When a substitutional Au impurity at the Hf site in HfZrO₄ (space group Pc) (M_tot = 1 μ_B at q = 0, M_tot = 0 μ_B at q = -1) is calculated with hybrid DFT (HSE06) (remark: from an extrapolated curve; such barriers missed their lab check, and real ones can be far lower), the classical capture barrier from the configuration-coordinate curves (electron capture at charge 0) is 2.25 eV.
When a vacancy–Ca defect pair (Va_O–Ca_Ga) in β-Ga₂O₃ (space group C2/m) (Ga site with 4 O neighbours at a mean 1.84 Å and O site with 3 Ga neighbours at a mean 1.91 Å, magnetic moment 2 μ_B at q = +3 and 1 μ_B at q = +2) is calculated with DD-r2SCAN (remark: the host also self-traps holes; such barriers missed their lab check, and real ones can be far lower), the classical capture barrier from the configuration-coordinate curves (hole capture at charge +2) is 0.01 eV and the Marcus capture barrier (hole capture at charge +2) is 0.02 eV.
We ran HISS on a H–Ge defect pair (Hᵢ–Ge_Si) in β-Si₃N₄ (space group P6₃/m) (M_tot = 1 μ_B at q = 0, M_tot = 0 μ_B at q = -1) (remark: it has rearranged away from the named sites; one charge is never the lowest (negative U); such barriers missed their lab check, and real ones can be far lower) and found that its classical capture barrier from the configuration-coordinate curves (electron capture at charge 0) is 1.10 eV, its Marcus capture barrier (electron capture at charge 0) is 1.27 eV, its classical capture barrier from the configuration-coordinate curves (hole capture at charge -1) is 1.01 eV and its Marcus capture barrier (hole capture at charge -1) is 0.62 eV.
We ran DD-r2SCAN on Au in an interstitial position in zinc-blende GaAs (space group F4̄3m) (M_tot = 1 μ_B at q = 0, M_tot = 0 μ_B at q = -1, metastable state at q = -1) (remark: one charge is never the lowest (negative U); such barriers missed their lab check, and real ones can be far lower) and found that its classical capture barrier from the configuration-coordinate curves (electron capture at charge 0) is 0.01 eV, its Marcus capture barrier (electron capture at charge 0) is 0.01 eV and its Marcus capture barrier (hole capture at charge -1) is 0.40 eV.
We ran hybrid DFT (HSE06) on a vacancy–W defect pair (Va_Hf–W_Hf) in monoclinic HfO₂ (M_tot = 2 μ_B at q = +2, M_tot = 1 μ_B at q = +1) (remark: the same atoms are lower as another defect; the pair isn't bound at some charges; the host also self-traps holes; from an extrapolated curve; such barriers missed their lab check, and real ones can be far lower) and found that its classical capture barrier from the configuration-coordinate curves (hole capture at charge +1) is 0.06 eV and its Marcus capture barrier (hole capture at charge +1) is 0.07 eV.
When a vacancy–C defect pair (Va_Si–C_Si) in 4H-SiC (both defect sites at hexagonal (h) Si positions, net magnetization 1 μB in charge state +1 and 0 μB in charge state 0) is calculated with hybrid DFT (HSE06) (remark: the same atoms are lower as another defect; may be a broken-symmetry spin state; the spin is unsure; the carrier changes its orbital on the way; from an extrapolated curve; such barriers missed their lab check, and real ones can be far lower), the classical capture barrier from the configuration-coordinate curves (electron capture at charge +1) is 0.30 eV.
We ran hybrid DFT (HSE06) on a substitutional Bi impurity at the Zr site in monoclinic ZrO₂ (M_tot = 1 μ_B at q = 0, M_tot = 0 μ_B at q = -1) (remark: one charge is never the lowest (negative U); the host also self-traps holes; such barriers missed their lab check, and real ones can be far lower) and found that its classical capture barrier from the configuration-coordinate curves (hole capture at charge -1) is 0.36 eV and its Marcus capture barrier (hole capture at charge -1) is 0.26 eV.
We ran DFT (r2SCAN) on Pd on Mg's site in MgO (space group Fm-3m) (net spin 1 μB at charge -1 and 0 μB at charge -2) (remark: such barriers missed their lab check, and real ones can be far lower) and found that its classical capture barrier from the configuration-coordinate curves (electron capture at charge -1) is 0.11 eV, its Marcus capture barrier (electron capture at charge -1) is 0.11 eV and its Marcus capture barrier (hole capture at charge -2) is 2.42 eV.
We ran hybrid DFT (HSE06) on interstitial Fe in α-Al2O3 (space group R-3c) (net spin 2 μB at charge +2 and 3 μB at charge +1, in a metastable form at charge +2) (remark: a lower electronic state was found; such barriers missed their lab check, and real ones can be far lower) and found that its classical capture barrier from the configuration-coordinate curves (electron capture at charge +2) is 1.05 eV, its Marcus capture barrier (electron capture at charge +2) is 1.07 eV and its Marcus capture barrier (hole capture at charge +1) is 1.08 eV.
When a Sc–Li defect pair (Sc_Ga–Li_Ga) in wurtzite GaN (space group P6₃mc) (M_tot = 1 μ_B at q = -1, M_tot = 0 μ_B at q = -2) is calculated with hybrid DFT (HSE06) (remark: such barriers missed their lab check, and real ones can be far lower), the classical capture barrier from the configuration-coordinate curves (electron capture at charge -1) is 0.52 eV, the Marcus capture barrier (electron capture at charge -1) is 0.76 eV and the Marcus capture barrier (hole capture at charge -2) is 0.08 eV.
When a substitutional Co impurity at the Ti site in rutile TiO₂ (M_tot = 2 μ_B at q = +1, M_tot = 1 μ_B at q = 0) is calculated with HISS (remark: one charge is never the lowest (negative U); the same atoms are lower as another defect; a lower electronic state was found; a real capture probably passes through an excited state; depends on the cell's size; the host also self-traps holes; from an extrapolated curve; such barriers missed their lab check, and real ones can be far lower), the classical capture barrier from the configuration-coordinate curves (hole capture at charge 0) is 0.07 eV and the Marcus capture barrier (hole capture at charge 0) is 0.04 eV.
When a substitutional Cd impurity at the In site in c-In₂O₃ (In sublattice position coordinated by 6 O atoms, mean separation 2.19 Å, total spin magnetization 2 μB (charge state +1), 1 μB (charge state 0)) is calculated with HISS (remark: the same atoms are lower as another defect; the carrier changes its orbital on the way; from an extrapolated curve; such barriers missed their lab check, and real ones can be far lower), the classical capture barrier from the configuration-coordinate curves (electron capture at charge +1) is 0.46 eV.
We ran HISS on a substitutional Zr impurity at the Ga site in zinc-blende GaP (M_tot = 0 μ_B at q = +1, M_tot = 1 μ_B at q = 0) (remark: from an extrapolated curve; such barriers missed their lab check, and real ones can be far lower) and found that its classical capture barrier from the configuration-coordinate curves (electron capture at charge +1) is 2.05 eV.
When a substitutional Mo impurity at the Al site in wurtzite AlN (space group P6₃mc) (M_tot = 4 μ_B at q = -1, M_tot = 5 μ_B at q = -2) is calculated with DFT (r2SCAN) (remark: such barriers missed their lab check, and real ones can be far lower), the classical capture barrier from the configuration-coordinate curves (electron capture at charge -1) is 0.07 eV and the Marcus capture barrier (electron capture at charge -1) is 0.07 eV.
When a substitutional C impurity at the B site in cubic BN (space group F4̄3m) (M_tot = 0 μ_B at q = +1, M_tot = 1 μ_B at q = 0) is calculated with HISS (remark: one charge is never the lowest (negative U); from an extrapolated curve; such barriers missed their lab check, and real ones can be far lower), the classical capture barrier from the configuration-coordinate curves (electron capture at charge +1) is 0.35 eV, the Marcus capture barrier (electron capture at charge +1) is 0.25 eV and the Marcus capture barrier (hole capture at charge 0) is 1.13 eV.
We ran hybrid DFT (HSE06) on Au on Si's site next to Ge on Si's site in diamond cubic Si (space group Fd-3m) (net spin 2 μB at charge +1 and 3 μB at charge 0) (remark: the spin is unsure; from an extrapolated curve; such barriers missed their lab check, and real ones can be far lower) and found that its classical capture barrier from the configuration-coordinate curves (hole capture at charge 0) is 0.06 eV.